Simulation summary

* NiNb3(PO4)6 (P1): r²SCAN+U m$_{h}$* (6° from b*) 3.3 m_e, effective mass of holes at 4° to the c-axis 8.3 m_e, m$_{h}$ at 5° to [100] 18 m_e